According to r2SCAN, BaSr₂P₂O₈ (space group R3̄m) has an ε∞ of 3.02, an ionic part of the relative permittivity of 9.48, a refractive index n of 1.74, a n_max − n_min of 0.002, a sub-gap reflectivity R of 0.073 and an optical polarizability of 16.7 Å³ per formula unit.